Calculated properties

Within PBE+U, CsRbMnHgF6 in P4/nmm (remark: doubtful) is found to have a conduction-band effective mass of 0.52 m₀.

Within WC, Heusler LiAg2Sn in Fm-3m is found to have a calculated VBM–CBM gap of 0.0 eV.

Within r²SCAN, W3Ag in P2/m is found to have a calculated density of 16.95 g/cc, a mean nearest-neighbour distance of 2.683 Å, a cell length a of 2.683 Å, a b-axis lattice constant of 4.534 Å, a c-axis lattice parameter of 5.397 Å and a β (conventional cell) of 100.3 °.

PtNi3Pd2Si2 in Pm was studied in SevenNet-l3i5 (machine-learned potential), where its compression modulus equals 180 GPa.

ordered Mg0.5Zn0.5Te in P3m1 (+1% isotropic strain within the (0001) plane) was studied in LDA, where its E(ε) − E(0) equals 1.502 meV atom⁻¹ and its mean in-plane normal stress in the tension-positive convention equals 0.757 GPa.

VNiCu in Imm2 (+3% strain applied along the [001] axis) was studied in PET-OMat-S (machine-learned potential), where its volume per atom equals 12 Å³ per atom.

Within PW91, a 2D slab of VSnSe4 is found to have a net spin moment of 0.2 μ_B/atom.

Li3Ag3NAs in P3m1 was studied in MACE-MPA-0 (machine-learned potential) (remark: without LO-TO splitting), where its highest-frequency Γ mode without LO–TO splitting equals 470 1/cm.